Computed values

When the band of the bend of OH bonded to Si (mixed with the Si-O stretch of OH bonded to Si; the 3rd highest in wavenumber of 3 such; 2 modes per cell) at the reacting site after the step O-H* + SiMe3Cl → O-SiMe3* + HCl on a-SiO2 terminated by OH at an areal density of 4.1 nm⁻² (1.5 nm² supercell) is calculated with r2SCAN+rVV10 (remark: not checked against measurements; one small patch, and a learned potential made the glass; the product may have lower forms), the per-cell infrared absorption intensity for light polarized normal to the surface is 56 km/mol. When the band of the rock of PH2 bonded to Si (one mode per cell) at the reacting site after the step PH3(g) → PH2* + H* (at the two atoms of one dimer (bare Si and bare Si)) on bare silicon (001) surface with a 2×1 reconstruction (2.4 nm² supercell) is calculated with rev-vdW-DF2 (remark: not checked against measurements; the product may have lower forms), the per-cell infrared absorption intensity for light polarized normal to the surface is 2.4 km/mol.